* CaSrSi (space group P4/nmm): r²SCAN electron band mass 0.44 m_0